Simulation summary

gas-phase reaction ReO3H → ReO3 + H by PBE0-D3(BJ) -> initial-state Re-H bond length for the ligand that is lost 1.666 Å, total Wiberg-Mayer bond order to the leaving ligand 0.76, relaxed stretching force constant of the bond being broken 270 N/m, net Bader charge on the leaving group in the reactant -0.22 e, De (frozen fragment geometries) 348 kJ mol⁻¹